Calculations on AgCo2Pd in P-6m2, No. 187 (under uniaxial strain of -1.6% in the [1-100] direction) with MACE-MPA-0 (machine-learned potential) yield an energy relative to the unstrained cell of 1.997 meV/atom and a uniaxial stress, positive in tension of -2.846 GPa. Calculations on Mg3SeTe2 in Imm2, No. 44 (+3% strain along [100], no Poisson relaxation) with LDA yield an energy relative to the unstrained cell of 5.099 meV/atom and a uniaxial stress, positive in tension of 1.714 GPa. With PET-OMat-S (machine-learned potential), we obtain for TaCd3 in Pm-3m (-1% biaxial strain in the (001) plane) an energy relative to the unstrained cell of 1.606 meV/atom and a mean in-plane stress, positive in tension of -1.329 GPa. With MACE-MPA-0 (machine-learned potential), we obtain for Co3NiSi8 in C2/m (+0.5% biaxial strain in the (001) plane) an energy relative to the unstrained cell of 0.487 meV/atom and a mean in-plane stress, positive in tension of 1.188 GPa. Calculations on Cd4Se3Te in P3m1 (-1.5% uniaxial strain along [0001]) with r2SCAN yield an energy relative to the unstrained cell of 1.187 meV/atom and a uniaxial stress, positive in tension of -0.823 GPa. With PET-MAD-S 1.6 (machine-learned potential), we obtain for Ba3O9SrTa2 in P-3m1, No. 164 ((11-20) in-plane biaxial strain of +0.8%) an energy relative to the unstrained cell of 1.051 meV/atom and a mean in-plane stress, positive in tension of 1.338 GPa. Calculations on Al2AsCTl in P4mm, No. 99 ((001) in-plane biaxial strain of +1%) with PET-OMat-S (machine-learned potential) yield an energy relative to the unstrained cell of 1.580 meV/atom and a mean in-plane stress, positive in tension of 1.271 GPa. With PET-OMAD-S+D3(BJ) (machine-learned potential), we obtain for AlAsGa3P3 in Amm2, No. 38 (under uniaxial strain of -2.4% in the [100] direction) an energy relative to the unstrained cell of 4.384 meV/atom and a uniaxial stress, positive in tension of -2.902 GPa.